derived from HSE06, and from the study of self-trapping (r2SCAN, with the carrier's self-interaction removed), with any spin-orbit correction gives PbGaO(BO3) in Pnma a theoretical conduction band minimum relative to the small hole polaron level, with any spin-orbit correction to E$_{g}$ of 3.29 eV.
derived from HSE06, and from the study of self-trapping (r2SCAN, with the carrier's self-interaction removed), with any spin-orbit correction predicts that BaAs$_{2}$O$_{6}$ in C2/c has a theoretical conduction band minimum relative to the small hole polaron level, with any spin-orbit correction to E$_{g}$ of 2.72 eV.
derived from HSE06, and from the study of self-trapping (r2SCAN, with the carrier's self-interaction removed), with any spin-orbit correction predicts that LiLa(CN2)2 in P21/m has a theoretical conduction band minimum relative to the small hole polaron level, with any spin-orbit correction to E$_{g}$ of 3.15 eV.
derived from HSE06, and from the study of self-trapping (r2SCAN, with the carrier's self-interaction removed), with any spin-orbit correction gives monoclinic gallium(III) sulfide a theoretical conduction band minimum relative to the small hole polaron level, with any spin-orbit correction to E$_{g}$ of 2.33 eV.
derived from HSE06, and from the study of self-trapping (r2SCAN+rVV10, with the carrier's self-interaction removed), with any spin-orbit correction gives tellurium dioxide (TeO$_{2}$) in P2$_{1}$2$_{1}$2$_{1}$ a theoretical conduction band minimum relative to the small hole polaron level, with any spin-orbit correction to E$_{g}$ of 3.07 eV.
derived from HSE06, and from the study of self-trapping (r2SCAN, with the carrier's self-interaction removed), with any spin-orbit correction gives corundum-type Mg4Ta2O9 in P-3c1 a theoretical conduction band minimum relative to the small hole polaron level, with any spin-orbit correction to E$_{g}$ of 3.67 eV.
derived from HSE06, and from the study of self-trapping (r2SCAN, with the carrier's self-interaction removed), with any spin-orbit correction gives Y$_{3}$BiS$_{6}$ in P2$_{1}$/m a theoretical conduction band minimum relative to the small hole polaron level, with any spin-orbit correction to E$_{g}$ of 0.81 eV.
derived from HSE06, and from the study of self-trapping (r2SCAN+rVV10, with the carrier's self-interaction removed), with any spin-orbit correction predicts that Sr$_{2}$ZnS$_{3}$ in Pnma has a theoretical conduction band minimum relative to the small hole polaron level, with any spin-orbit correction to E$_{g}$ of 2.84 eV.
derived from HSE06, and from the study of self-trapping (r2SCAN, with the carrier's self-interaction removed), with any spin-orbit correction gives CuBC4N4 in P-43m a theoretical conduction band minimum relative to the small hole polaron level, with any spin-orbit correction to E$_{g}$ of 4.11 eV.
derived from HSE06, and from the study of self-trapping (r2SCAN+rVV10, with the carrier's self-interaction removed), with any spin-orbit correction predicts that Ca$_{4}$Sb$_{2}$Te in Fd-3m has a theoretical conduction band minimum relative to the small hole polaron level, with any spin-orbit correction to E$_{g}$ of 0.99 eV.
derived from HSE06, and from the study of self-trapping (r2SCAN, with the carrier's self-interaction removed), with any spin-orbit correction gives magnesium aluminate spinel a theoretical conduction band minimum relative to the small hole polaron level, with any spin-orbit correction to E$_{g}$ of 5.09 eV.
derived from HSE06, and from the study of self-trapping (r2SCAN, with the carrier's self-interaction removed), with any spin-orbit correction predicts that BaMgO$_{2}$ in P3$_{1}$21 has a theoretical conduction band minimum relative to the small hole polaron level, with any spin-orbit correction to E$_{g}$ of 3.30 eV.
derived from HSE06, and from the study of self-trapping (r2SCAN, with the carrier's self-interaction removed), with any spin-orbit correction predicts that lithium pyroarsenate (Li$_{4}$As$_{2}$O$_{7}$) in P-1 has a theoretical conduction band minimum relative to the small hole polaron level, with any spin-orbit correction to E$_{g}$ of 3.30 eV.
derived from HSE06, and from the study of self-trapping (r2SCAN, with the carrier's self-interaction removed), with any spin-orbit correction predicts that ZnSn$_{2}$O$_{5}$ in Cmcm has a theoretical conduction band minimum relative to the small hole polaron level, with any spin-orbit correction to E$_{g}$ of 1.76 eV.
derived from HSE06, and from the study of self-trapping (r2SCAN+rVV10, with the carrier's self-interaction removed), with any spin-orbit correction predicts that wurtzite magnesium selenide has a theoretical conduction band minimum relative to the small hole polaron level, with any spin-orbit correction to E$_{g}$ of 2.83 eV.
derived from HSE06, and from the study of self-trapping (r2SCAN, with the carrier's self-interaction removed), with any spin-orbit correction predicts that Na$_{2}$Zn$_{2}$O$_{3}$ in P4$_{3}$2$_{1}$2 has a theoretical conduction band minimum relative to the small hole polaron level, with any spin-orbit correction to E$_{g}$ of 2.31 eV.